When the reaction O-H* + SiH(NMe2)3 → O-SiH(NMe2)2* + HNMe2 (first ligand exchange) on α-cristobalite SiO2(101) with single silanols (one OH per surface Si) at 4.9 per nm² (1.63 nm² cell) is calculated with r2SCAN+rVV10, the Bader charge of the reacting O atom at the transition state is -1.60 e, the Bader charge of the reacting H atom at the transition state is 0.45 e, the Bader charge of the reacting Si atom at the transition state is 3.08 e and the Bader charge of the reacting N atom at the transition state is -1.31 e.
When the reaction Hf(NMe2)4 → HfC8H24N4(H)* (in which the surface's O-H bond parts, with what it took from the surface in brackets; Hf(NMe2)4 = tetrakis(dimethylamido)hafnium) at a full inhibitor layer of hexamethyldisilazane (bound by SiMe3(NHSiMe3) + H* → SiC3H9* + SiC3H11N; 2.5 per nm²) on amorphous HfO2 with 6.7 OH per nm² (1.19 nm² cell) is calculated with r2SCAN+rVV10 (remark: one patch of a glass that a learned potential made), the Bader charge of the reacting O atom at the transition state is -1.31 e, the Bader charge of the reacting H atom at the transition state is 0.57 e and the Bader charge of the reacting N atom at the transition state is -1.22 e.
When the reaction O-[C3H9Si]* + AlMe2(OiPr) → O-AlMe(OiPr)* + [C3H9Si]Me (AlMe2(OiPr) = isopropoxodimethylaluminium) at a full inhibitor layer of (dimethylamino)trimethylsilane (bound by SiMe3(NMe2) + H* → SiC3H9* + C2H7N; 2.7 per nm²), less one molecule per cell, on amorphous Al2O3 with 7.2 OH per nm² (1.11 nm² cell) is calculated with r2SCAN+rVV10 (remark: one patch of a glass that a learned potential made; the slab has a lower form), the Bader charge of the reacting O atom at the transition state is -1.72 e, the Bader charge of the reacting Si atom at the transition state is 2.94 e, the Bader charge of the reacting Al atom at the transition state is 2.50 e and the Bader charge of the reacting C atom at the transition state is -0.79 e.
We ran r2SCAN+rVV10 on the reaction [C5H7O2]* + Ru(tmm)(CO)3 → [C5H7O2]Ru(tmm)(CO)2* + CO (Ru(tmm)(CO)3 = tricarbonyl(trimethylenemethane)ruthenium) at a full inhibitor layer of acetylacetone (enol) (bound by Hacac + OH* → C5H7O2* + H2O; 2.0 per nm²), less one molecule per cell, on non-crystalline TiO2 with 4.1 surface OH groups per square nanometer (1.46 nm² cell) (remark: an unconfirmed saddle; one patch of a glass that a learned potential made) and found that its Bader charge of the reacting O atom at the transition state is -1.23 e, its Bader charge of the reacting Ru atom at the transition state is 0.88 e and its Bader charge of the reacting C atom at the transition state is 1.17 e.